| Formula | Symmetry | Method | Result |
|---|---|---|---|
| cubic Li15Si4 | I-43d, cubic | r²SCAN | number of 3p electrons per silicon atom in filled states 4.2; Si 3p-band center vs. EF (occupied states) -1.18 eV |
| BaAlSn2 | Cmcm | r²SCAN | number of 5p electrons per tin atom in filled states 3.1; Sn 5p-band center vs. EF (occupied states) -2.63 eV |
| monoclinic NiRh5Ga6 | C2/m, monoclinic | r²SCAN | number of 3d electrons per nickel atom in filled states 8.9; Ni 3d-band center vs. EF (occupied states) -2.17 eV; number of 4d electrons per rhodium atom in filled states 8.4; Rh 4d-band center vs. EF (occupied states) -3.14 eV; number of 4s electrons per gallium atom in filled states 1.0; Ga 4s-band center vs. EF (occupied states) -8.17 eV |
| monoclinic RhPd2Bi4 | C2/m, monoclinic | r²SCAN | number of 4d electrons per rhodium atom in filled states 8.5; Rh 4d-band center vs. EF (occupied states) -2.47 eV; number of 4d electrons per palladium atom in filled states 9.3; Pd 4d-band center vs. EF (occupied states) -3.29 eV; number of 6s electrons per bismuth atom in filled states 1.8; Bi 6s-band center vs. EF (occupied states) -11.12 eV |
| Y2Mg3Ag2 | C2/m | r²SCAN | number of 4d electrons per yttrium atom in filled states 2.4; Y 4d-band center vs. EF (occupied states) -1.53 eV; number of 4d electrons per silver atom in filled states 9.8; Ag 4d-band center vs. EF (occupied states) -5.43 eV |
| rhombohedral Tl2Ca(CO3)2 | R-3m, rhombohedral | r2SCAN+rVV10 | number of 2p electrons per oxygen atom in filled states 4.8; occupied O 2p band centre relative to the VBM -3.13 eV |
| Ba4SrB3N6 | Im-3m | r²SCAN | number of 5p electrons per barium atom in filled states 5.7; Ba 5p-band center vs. EF (occupied states) -14.86 eV; number of 2p electrons per boron atom in filled states 1.5; B 2p-band center vs. EF (occupied states) -5.87 eV; number of 2p electrons per nitrogen atom in filled states 4.4; N 2p-band center vs. EF (occupied states) -5.23 eV |
| monoclinic Li2Cu2HfTe4 | C2/m, monoclinic | r2SCAN+rVV10 | number of 3d electrons per copper atom in filled states 9.8; Cu 3d-band center vs. EF (occupied states) -3.02 eV; number of 5d electrons per hafnium atom in filled states 2.9; number of 5s electrons per tellurium atom in filled states 1.8; Te 5s-band center vs. EF (occupied states) -11.81 eV; number of 5p electrons per tellurium atom in filled states 4.7 |
| Zr2VFe5B2 | P4/mbm | r²SCAN | number of 2p electrons per boron atom in filled states 2.7; B 2p-band center vs. EF (occupied states) -3.73 eV |
| cubic Fr2KSbBr6 | Fm-3m, cubic | r2SCAN+rVV10 | number of 3p electrons per potassium atom in filled states 6.0; occupied K 3p band centre relative to the VBM -12.44 eV; number of 5s electrons per antimony atom in filled states 2.0; occupied Sb 5s band centre relative to the VBM -7.26 eV; number of 5p electrons per antimony atom in filled states 2.1; number of 4p electrons per bromine atom in filled states 5.6 |
| tetragonal Ta2NbIn | P4/mmm, tetragonal | r²SCAN | number of 5d electrons per tantalum atom in filled states 4.0; Ta 5d-band center vs. EF (occupied states) -2.00 eV; number of 4d electrons per niobium atom in filled states 4.3; Nb 4d-band center vs. EF (occupied states) -1.90 eV; number of 5s electrons per indium atom in filled states 1.0; In 5s-band center vs. EF (occupied states) -6.94 eV |
| triclinic CaBiVO5 | P-1, triclinic | r²SCAN | number of 2p electrons per oxygen atom in filled states 5.0; occupied O 2p band centre relative to the VBM -2.37 eV |
| tetragonal ZrFeRh4Zn2 | P4/mmm, tetragonal | r²SCAN | number of 3d electrons per zinc atom in filled states 10; Zn 3d-band center vs. EF (occupied states) -6.94 eV |
| monoclinic Ru2Sb3Te | Pm, monoclinic | r²SCAN | number of 4d electrons per ruthenium atom in filled states 7.5; Ru 4d-band center vs. EF (occupied states) -2.51 eV; number of 5s electrons per antimony atom in filled states 1.6; Sb 5s-band center vs. EF (occupied states) -9.62 eV; number of 5p electrons per antimony atom in filled states 3.2; Sb 5p-band center vs. EF (occupied states) -3.40 eV |
| orthorhombic ZnNi4O6 | Cmcm, orthorhombic | r2SCAN+U | number of 3d electrons per zinc atom in filled states 9.9; Zn 3d-band center vs. EF (occupied states) -5.15 eV; number of 3d electrons per nickel atom in filled states 8.1; Ni 3d-band center vs. EF (occupied states) -3.36 eV; number of 2p electrons per oxygen atom in filled states 5.1; O 2p-band center vs. EF (occupied states) -3.64 eV |
| orthorhombic PdAu5Zn6 | Immm, orthorhombic | r²SCAN | number of 4d electrons per palladium atom in filled states 9.6; Pd 4d-band center vs. EF (occupied states) -3.13 eV; number of 5d electrons per gold atom in filled states 9.8; Au 5d-band center vs. EF (occupied states) -5.14 eV; number of 3d electrons per zinc atom in filled states 10; Zn 3d-band center vs. EF (occupied states) -7.82 eV |